First-principles data

formula, space group, system, theory, remark, result
Ti3NbN4, No. 221, "Zr at the Ti position, 1 in every 12 substituted", optB86b-vdW, doubtful: it includes the strain energy of another functional's geometry, energy of substitution 0.25 eV
PdNb2Te6, -, "Mo at the Nb position in a sheet, 1 in every 6 substituted", rev-vdW-DF2, -, DOS near EF (about ±0.4 eV) 0.328 states/eV per atom
(010)-oriented Cd2ZnSeTe2 surface, No. 8, 4.4 Å slab, GGA-PBEsol, -, surface formation energy 0.26 J/m^2
TaNb2VN4, P3m1, "(11-20) surface, 7.2 Å film", optPBE-vdW, doubtful: it includes the strain energy of another functional's geometry, surface formation energy 3.03 J/m^2
Zr2TiSi2, No. 127, "Sc at the Ti position, 1 in every 6 substituted", r²SCAN, -, energy of substitution 0.14 eV
(10-10)-oriented Rb2AgCoCl6 surface, No. 164, 5.9 Å slab, WC, -, ionization potential (IP) 4.56 eV
(100)-oriented Ba2Cu2Cd2S5 surface, No. 12, 6.6 Å slab, HSE, -, mean nearest-neighbour distance 2.518 Å; vertical distance between the film's topmost and bottommost nuclei 4.099 Å; minimum interatomic distance 2.305 Å
MgPb2SnS4, P-1, "neutral Mg interstitial, 32-atom cell", LAK, -, computed widest gap in the density of states around EF 1.119 eV; computed energy separation between the highest filled and lowest empty states 0.000 eV